Computed values

| Crystal | Space group | Case | Functional | Result |
|---|---|---|---|---|
| ordered In0.5Ga0.5P0.5Sb0.5 | R3m, No. 160 | (11-20) slab, film thickness 4.2 Å | PBEsol | electron affinity 3.74 eV |
| SnSiO4 | Pmn21 | (100) surface, 7.4 Å film | PBEsol | electron affinity 5.91 eV |
| Cu2GaBSe4 | I-4, No. 82 | (100) slab, film thickness 10.7 Å | LDA | surface energy σ 1.06 J/m2 |
| CoNiCuAl3 | C2, No. 5 | substitutional germanium on the nickel site (GeNi), 1 out of 4 | PBEsol | N(E) within ~0.4 eV of E_F 0.385 states/eV per atom |